First-principles data

C1 Hf3 N6 Zr4 (space group P1) was studied in mBEEF, where its density of electronic states g(E) within roughly 0.4 eV on either side of the Fermi level equals 0.289 states/eV per atom.
Within mBEEF, Al3 Ga4 In1 La2 (space group P$\bar{4}$m2) is found to have a density of electronic states g(E) within roughly 0.4 eV on either side of the Fermi level of 0.433 states/eV per atom.
Within DFT (PBEsol), Ba1 Nb6 O9 Zn1 (space group Cm) (close pair) is found to have a density of electronic states g(E) within roughly 0.4 eV on either side of the Fermi level of 0.257 states/eV per atom.
An aluminum-on-germanium substitution (Al$_{\mathrm{Ge}}$) (next to 2 Ge and 2 Sn) in Ge5 Si2 Sn5 (space group Pm) (1 in 10) was studied in r2SCAN meta-GGA, where its density of electronic states g(E) within roughly 0.4 eV on either side of the Fermi level equals 0.152 states/eV per atom.
A magnesium-on-zinc substitution (Mg$_{\mathrm{Zn}}$) in Cr1 Ru2 Zn1 (space group P4/mmm) (25% Mg) was studied in DFT-LDA, where its density of electronic states g(E) within roughly 0.4 eV on either side of the Fermi level equals 0.865 states/eV per atom.
Within SG4, W substituting for Mo (next to 4 S and 2 Se) in Mo3VS4Se4 (space group Imm2) (1 in 6) is found to have a density of electronic states g(E) within roughly 0.4 eV on either side of the Fermi level of 0.309 states/eV per atom.
Within r2SCAN+rVV10, a neutral tin antisite on the sulfur site (Sn$_{\mathrm{S}}$) in S1 Se3 Sn1 Ta1 (space group P3m1) (24-atom cell) is found to have a density of electronic states g(E) within roughly 0.4 eV on either side of the Fermi level of 0.338 states/eV per atom.
Within MGGAC, Mo12 Pt1 Si3 (space group Pmmm) is found to have a density of electronic states g(E) within roughly 0.4 eV on either side of the Fermi level of 0.499 states/eV per atom.